Computed values

BaGa2SiSe6 (P1) was studied in r²SCAN, where its average volume per atom equals 26.9 Å^3/atom.
Co₂PdNb₄Se₁₂ (C2/m) was studied in r2SCAN+rVV10, where its average volume per atom equals 21.3 Å^3/atom.